First-principles data

Calculations on the (11-20) surface plane of RbWCl6 (R-3m) (4.7 Å film) with r²SCAN+SOC yield an electronic DOS in a window of about ±0.2 eV centered on the Fermi energy of 1.246 states/eV per atom.

Calculations on Pt2CoNiGa2 (P-1) with r²SCAN yield a net magnetic moment μ of 0.32 μ_B/atom.

With vdW-DF-cx, we obtain for a neutral tin monovacancy (site 4 of 4) in Sn4GeSi7 (Cm) (36-atom cell, from the pure elements) (remark: doubtful: it includes the strain energy of another functional's geometry) an E_form of 0.42 eV.

Calculations on a neutral aluminum-on-calcium antisite defect (next to 12 Al, 1 Ca and 3 Y) in Ca3YAl8 (P3m1) (36-atom cell) with r²SCAN yield an average outward relaxation of the first-neighbor shell around the defect of -0.037 Å and a maximum host-atom displacement Δr_max of 0.123 Å.

With HISS, we obtain for a neutral Ag vacancy in MgAg2Ga5 (Pbam) (32-atom cell) an electronic DOS in a window of about ±0.4 eV centered on the Fermi energy of 0.262 states/eV per atom.

With vdW-DF3-opt2, we obtain for a neutral titanium-on-palladium antisite defect (5-fold site) in Sr2TiPd3As4 (P-4m2) (40-atom cell) an electronic DOS in a window of about ±0.4 eV centered on the Fermi energy of 0.549 states/eV per atom.

With HISS, we obtain for the (100) surface plane of Si7C (I-42m) (12.9 Å film) (remark: doubtful: it includes the strain energy of another functional's geometry) an E_surf of 2.09 J m⁻².

Calculations on Cs2TaCl4I2 (I4/mmm) with MACE-MPA-0 (machine-learned potential) yield an average volume per atom of 37.9 Å³ per atom.